First-principles data

ZrPbTl2Te4 (#15) by r²SCAN+rVV10 => formation energy -0.7 eV per atom
Ba3SbO (#221) by r²SCAN+rVV10 => formation energy -1.8 eV per atom
In3CuTi12 (#123) by r2SCAN => formation energy -0.1 eV per atom
AuLa4NaO8 (#65) by r2SCAN => formation energy -2.9 eV per atom
Cd2K3CsH8 (#164) by r2SCAN => formation energy -0.2 eV per atom
Au4TiSc (#123) by r2SCAN => formation energy -0.7 eV per atom
ZnNi5Sc6 (#65) by r2SCAN => formation energy -0.4 eV per atom
Mn3ZrB2 (#191) by r2SCAN => formation energy -0.4 eV per atom
InMoZr6 (#148) by r2SCAN => formation energy -0.1 eV per atom
KBa4(BO3)3 (Ama2) by r2SCAN => formation energy -2.9 eV per atom
ordered Nb3In0.25Al0.75 (#47) by r2SCAN => formation energy -0.2 eV per atom
Sc2Hf4Sn3N3 (C2/c) by r2SCAN => formation energy -1.2 eV per atom